Computed values

When the point defect Tc_Si in zinc-blende Si0.5Ge0.5 (an ordered alloy, charge 0, spin 1/2, about D2d symmetry, nucleus: Si with 4 Ge at 2.40 to 2.41 Å, 3.93 Å from the atom with the most spin, mean of 8 alike) is calculated with r2SCAN on HSE06 geometries (remark: the isotropic part lacks core polarization), the isotropic hyperfine constant a(²⁹Si) is -1.22 MHz and the axial spin-dipolar term b of the ²⁹Si A-tensor (A∥ = a_iso + 2b) is -0.52 MHz.